Calculated properties

Task: estimate the r2SCAN+rVV10 result for AlMe3 adsorbate on Si(100)-(2×1) with every dimer atom carrying one Cl (intact molecule, surface coverage 0.85 nm^-2) (remark: not checked against measurements; at best metastable, as a reacted form is lower in r2SCAN+rVV10).
Answer: E_ads (vs. ½ Al2Me6) 0.18 eV

Q: What does transition-state theory on HSE06-D3(BJ)//r2SCAN+rVV10 give for the reaction RuO4 → RuO4* (in which the surface's Si-N bond parts) at a full inhibitor layer of CF3COOH (bound by CF3COOH + NH2* → C2O2F3* + NH3; 3.4 per nm²), less one molecule per cell, on NH2/NH-terminated amorphous Si3N4 (4.3 NH2/nm², 4.3 NH/nm²) (cell footprint 1.16 nm², gas pressure set to 10 Pa) (remark: not checked against measurements; a lower path may exist; a structure isn't fully relaxed; from a constrained structure, not a true saddle; its edge-sharing tetrahedra may be unusually reactive; one patch of a glass that a learned potential made; the slab has a lower form; with estimated vibrations)?
A: The Arrhenius activation energy of the surface reaction starting from the adsorbed state at 250 °C is 4.14 eV, the log k (base 10, k in s⁻¹) for the surface reaction from the adsorbed state at 250 °C is -27.6 and the decadic logarithm of the reaction probability per incident molecule at 250 °C is -38.4.

Q: What does scalar-relativistic r2SCAN give for the scandium–gold neutral-atom pair in isolation (lowest state found, impact parameter b = 0, vs. Ecm) (remark: not checked against measurements)?
A: The minimum approach distance at an energy of 1 eV is 1.839 angstrom, the minimum approach distance at an energy of 3 eV is 1.753 angstrom, the minimum approach distance at an energy of 10 eV is 1.578 angstrom, the minimum approach distance at an energy of 30 eV is 1.356 angstrom, the minimum approach distance at an energy of 100 eV is 1.094 angstrom and the minimum approach distance at an energy of 300 eV is 0.863 angstrom.

Q: What does PBEsol ΔSCF on r2SCAN+rVV10 geometries give for an O atom (bonded to C, and to Ti of the surface; O-C 1.23 Å, O-surface Ti 2.13 Å) of intact adsorbed tricarbonyl(1,3-cyclohexadiene)ruthenium on TiN(100) (clean surface) (surface concentration Γ = 0.86 nm⁻²) (remark: its lab check passed, but had no case like this)?
A: The O 1s core-level binding energy relative to EF (calibrated against one experimental peak) is 531.99 eV.